DFT results

According to DFT-HSE06, AsHf₂Sc [#63] has an atomic volume of 21 A^3/atom.

According to DFT-r2SCAN, SrPdAu4 [P-6m2] has an atomic volume of 21 A^3/atom.

According to rSCAN, 2H-S₂Ta has an electronic DOS in a window of about ±0.4 eV centered on the Fermi energy of 0.615 states/eV per atom.

As measured, AlLaO3 (perovskite, R-3c) has a band gap of 5.6 eV. According to DFT-HSE06, cubic perovskite AlLaO₃ has a theoretical band-gap energy of 4.9 eV.

At the DFT-PBEsol level, VIrNiSi3 [R3m] shows a formation energy of -0.5 eV/atom.

At the HISS level, Bi₂CuFe₃Sb₂Te₄ [#6] (1 + 1 superlattice) (remark: not the ground state) shows a magnetization M of 0.7 μB per atom.

According to DFT-r2SCAN, Cu₂O₄ScTl [#187] (2 + 2 superlattice) has a density ρ of 6.540 g/cc, an avg. NN distance r_NN of 1.919 Å, an a-axis lattice constant of 3.331 Å, a unit-cell edge length c of 23.27 Å, an avg. distance from Sc to its 6 NNs of 2.156 Å and an avg. distance from Tl to its 6 NNs of 2.267 Å.

According to PET-OMat-S (machine-learned potential), CaH₆MgSr [#156] (1 + 1 superlattice) has a Debye temperature from elastic wave velocities of 523.1 K.

At the DFT-HSE06 level, Mg₃SSeTe₂Zn [#6] (2 + 2 superlattice) shows a density ρ of 3.758 g/cc, an avg. NN distance r_NN of 2.547 Å, an a-axis lattice constant of 6.039 Å, a cell length b of 4.273 Å, a unit-cell edge length c of 17.28 Å and a ∠(a, c) of the conventional cell of 90.00 °.

According to LDA+U, Am₂BrClO₂ [#99] (1 + 1 superlattice) has a largest on-site spin moment of 6.098 μB.

At the DFT-r2SCAN level, Bi₂O₈SbV [#82] (1 + 1 superlattice) shows a harmonic mean of the directional hole effective masses of 1.262 m_e.

According to r2SCAN+rVV10, HfNbCSe [P-6m2] (remark: doubtful: it includes the strain energy of another functional's geometry) has a formation energy of -1.1 eV/atom.

At the DFT-r2SCAN level, MoO₂Y₂ [#139] shows an atomic volume of 19 A^3/atom.

According to PET-MAD-S 1.6 (machine-learned potential), Bi₂GeHf₆ [#174] has a B_0 of 109 GPa.

At the DFT-PBEsol level, CoGe₂PdPt₆Si₂ [#1] (2 + 2 superlattice) shows an atomic volume of 14 A^3/atom.

At the DFT-r2SCAN level, AgCoCu₄Ta₂ [#25] (1 + 1 superlattice) shows a theoretical band-gap energy of 0.0 eV.